{"compound": "ReTi2S2Se4", "space_group": "P3m1", "method": "rev-vdW-DF2", "mean atomic volume [A^3/atom]": 21.2}
{"compound": "YV₂Ru₃", "space_group": "P4/mmm, tetragonal", "system": "at p = 9 GPa", "method": "r²SCAN-L", "computed E_gap [eV]": 0.00}
{"compound": "bct Sn", "space_group": "I4/mmm, tetragonal", "method": "DFT (PBEsol)", "bulk elastic modulus [GPa]": 52, "measured": "bulk modulus = 56.65 GPa (body-centered tetragonal, high-pressure phase, extrapolated to zero pressure, diamond anvil XRD)"}
{"compound": "Pd₂Ni", "space_group": "I4/mmm, tetragonal", "system": "ferromagnetic", "method": "rVV10", "formation energy [eV atom⁻¹]": 0.01}